DFT results

crystal, symmetry, functional, result
CrGeRuO6, P42nm, r2SCAN+U, V_zz(Cr) -0.60 ×10²¹ V/m²; asymmetry parameter of the electric field gradient at Cr 0.56; modulus of the chromium nuclear quadrupole coupling e²Qq/h 2.19 MHz; position of the highest-frequency peak in the chromium NQR spectrum 1.15 MHz; V_zz(Ge) -2.63 ×10²¹ V/m²; asymmetry parameter of the electric field gradient at Ge 0.50
Cs2KInSb2, Ibam, r2SCAN+rVV10, cesium 5p occupation number per atom 6.0; Cs 5p-band center vs. VBM (occupied states) -9.60 eV; potassium 3p occupation number per atom 6.0; K 3p-band center vs. VBM (occupied states) -14.63 eV; indium 5s occupation number per atom 1.2; In 5s-band center vs. VBM (occupied states) -5.14 eV
AgInCl4, P-42c, r2SCAN+rVV10, m_h* (ab plane) 3.5 m0; c-axis hole effective mass 5.9 m0
Sc5Hf2Zr5, P-1, r²SCAN, scandium 3d occupation number per atom 1.8; centre of gravity of the occupied Sc 3d states with respect to the Fermi energy -1.11 eV; hafnium 5d occupation number per atom 3.1; centre of gravity of the occupied Hf 5d states with respect to the Fermi energy -1.21 eV; zirconium 4d occupation number per atom 3.2; centre of gravity of the occupied Zr 4d states with respect to the Fermi energy -1.23 eV
MgHg3Se4, P-43m, r2SCAN+rVV10, band gap pressure coefficient 42.8 meV/GPa; calculated derivative of the band gap with respect to ln V -2.24 eV; calculated volume deformation potential of the minimum direct band gap -2.24 eV; bulk modulus under hydrostatic loading 52.4 GPa
CsRb3K2As2, P3m1, r2SCAN+rVV10, m_h* (ab plane) 2.4 m0; c-axis hole effective mass 3.1 m0
Ti4V2Ge3C3, C2/c, r²SCAN, enthalpy of formation -0.77 eV per atom
Ba2MgAu4Al3, P-4m2, r²SCAN, V_zz(Ba) -3.98 ×10²¹ V/m²; asymmetry parameter of the electric field gradient at Ba 0.21; modulus of the barium nuclear quadrupole coupling e²Qq/h 22.7 MHz; position of the highest-frequency peak in the barium NQR spectrum 11.4 MHz; V_zz(Mg) 1.82 ×10²¹ V/m²; asymmetry parameter of the electric field gradient at Mg 0.00